First-principles data

Crystal	Symmetry	System	Method	Remark	Result
dissociation of adsorbed SiH$_3$Cl into adsorbed SiH$_2$Cl and adsorbed H on the Si-terminated (011) surface of MnP-type RhSi (b < a < c setting) precovered with 8.8 Cl per nm²	-	in-plane cell area 1.58 nm²	r2SCAN+rVV10//rev-vdW-DF2	the same calculation in rev-vdW-DF2 missed its lab check on clean surfaces' barriers; it binds differently on the clean surface	E$_{TS}$(covered) − E$_{TS}$(clean), both relative to the gas phase 0.77 eV
SiBrCH$_3$(ads) on Mo$_5$Si$_3$(110) with Si termination	-	-	rev-vdW-DF2	-	total net Bader charge summed over the adsorbate atoms -0.15 e; work function change upon adsorption at one adsorbate per 1.01 nm² 0.12 eV; highest unscaled harmonic adsorbate frequency ω$_{max}$ 3016 cm⁻¹
α-Al$_2$O$_3$	R$\bar{3}$c, No. 167	Mg on the Al site complexed with Y on the Al site (MgAl–YAl), charge -1, atom: Y with 6 O at 2.04 to 2.31 Å, part of the defect	PBEsol ΔSCF on r2SCAN geometries	such values missed their lab check, which had only other elements	Y 3d core-level shift with respect to Y_Al in the 0 charge state -0.51 eV
short-circuited Rh(111)/Hf$_{0.5}$Zr$_{0.5}$O$_2$(111)/Rh(111) capacitor with the film in the ferroelectric Pca2_1 phase	-	6 cation planes thick, ordered alloy, fcc Rh strained to fit the film, abrupt single-domain model, polarization counted from cubic fluorite, with 1/2 H added for each outermost cation at its top interface, at the bottom electrode	PBEsol with a finer k-mesh on r2SCAN+rVV10 geometries	the same calculation in r2SCAN+rVV10 missed its lab check; includes any change in the interface's bonding	electron barrier change ΔΦ$_n$ upon polarization switching (away from the electrode minus toward it) -0.10 eV